Simulation summary

With r2SCAN+rVV10 on rescaled rev-vdW-DF2 geometries, we obtain for atomic B on the TiN(100) surface (1.4 B atoms/nm², most stable site) (remark: the same calculation in rev-vdW-DF2 missed its lab check on pure metals) a binding energy of B to the surface with respect to gaseous BH3 minus 3/2 H2 (negative when exothermic) of 0.69 eV.
With RPBE//r2SCAN+rVV10, we obtain for the reaction Sb2(g) → Sb2* (adsorption of a growth species) on clean InAs(110) (1.57 nm² cell) (remark: not checked against measurements) an Ead (< 0 for a bound adsorbate) of -0.88 eV.
Calculations on the reaction GaCl(g) → GaCl* (adsorption of a growth species) on InN (000-1) face covered with adsorbed hydrogen (H on three top atoms in four, 1.30 nm² cell) with r2SCAN+rVV10 (remark: not checked against measurements) yield an Ead (< 0 for a bound adsorbate) of -1.81 eV.
With RPBE-D3(0) on r2SCAN+rVV10 geometries, we obtain for one H2 molecule on free-standing graphene with a trivacancy (remark: r2SCAN+rVV10 missed its lab check on the few such cases measured; the molecule can also react with the sheet) an energy of physisorption (negative if energetically favourable) of -0.063 eV.
With rev-vdW-DF2 on r2SCAN+rVV10 geometries, we obtain for a single H2 molecule on free-standing monolayer hexagonal BN with a four-ring, pyrene-like nanopore of 16 missing atoms, rimmed by 10 atoms each with one H (the relaxed defect's two sides differ, and one is called the upper) (remark: r2SCAN+rVV10 missed its lab check on the few such cases measured) an upper-side physisorption energy E_ads, negative for binding of -0.072 eV.
With RPBE on rescaled rev-vdW-DF2 geometries, we obtain for B/Al3Ti(110) (Al-terminated surface) (1.4 B atoms/nm², most stable site) (remark: the same calculation in rev-vdW-DF2 missed its lab check on pure metals) a binding energy of B to the surface with respect to gaseous BH3 minus 3/2 H2 (negative when exothermic) of 0.51 eV.
With RPBE//r2SCAN+rVV10, we obtain for the reaction As2(g) → As2* (adsorption of a growth species) on unpassivated clean InSb(110) surface (1.80 nm² cell) (remark: not checked against measurements; includes a rearrangement of the surface) an Ead (< 0 for a bound adsorbate) of -0.49 eV.
With HSE06-D3(BJ)//r2SCAN+rVV10, we obtain for the reaction GaCl(g) → GaCl* (adsorption of a growth species) on unpassivated clean GaAs(110) surface (1.35 nm² cell) (remark: not checked against measurements) an Ead (< 0 for a bound adsorbate) of -1.19 eV.